Computed values

formula, space group, method, result
triclinic C₃₆H₃₄N₂, P-1, r²SCAN+rVV10, electron DOS effective mass 10 m₀; conduction-band effective DOS at 300 K 8.1e+20 cm⁻³; energy separation to the next conduction band 0.33 eV; hole effective mass mp* 2.7 m₀; hole density-of-states effective mass 4.4 m₀; NV (300 K) 2.3e+20 cm⁻³
monoclinic ZnBa₂F₇, C2/c, r2SCAN meta-GGA, D(EF) 0.66 per eV per atom
hexagonal Zn₆Pd₃Sr₂, P-62m, r2SCAN meta-GGA, D(EF) 0.39 per eV per atom
orthorhombic CuCe₂RbTe₄, Cmcm, r²SCAN+rVV10, heat of formation -1.39 eV per atom
orthorhombic ReY₃O₇, C222₁, HSE06 hybrid DFT, largest absolute integrated magnetization in any Re atomic sphere 0.88 μ_B
monoclinic ZrScC, P2₁/c, r2SCAN meta-GGA, Re(ε) at 633 nm 0.95; imaginary part of the relative permittivity at 633 nm 9.2
hexagonal SnAuPr, P6₃/mmc, r2SCAN meta-GGA, Re(ε) at 633 nm -2.5; imaginary part of the relative permittivity at 633 nm 15
FeVMoO7, P-1, r²SCAN+U, convex hull distance ΔE_hull 7 meV per atom; crystal density 3.63 g/cc